Calculated properties

Within r²SCAN+rVV10, PdBa2P2 [C2/m, No. 12] is found to have a ⟨V_Bader⟩(Ba) of 26.9 Å^3, a ⟨V_Bader⟩(Pd) of 22.6 Å^3 and a ⟨V_Bader⟩(P) of 27.9 Å^3.
NiCoLaAs2 [P4/nmm, No. 129] was studied in DFT (r2SCAN), where its formation enthalpy equals -0.83 eV/atom.
AuMoV2 [P4/mmm, No. 123] was studied in DFT (r2SCAN), where its magnetization M equals 0.00 μB/atom.
Ir5NbTi6 [Cmmm, No. 65] was studied in DFT (r2SCAN), where its d_NN(Ti–Ir) equals 2.66 angstrom and its d_NN(Ti–Nb) equals 2.69 angstrom.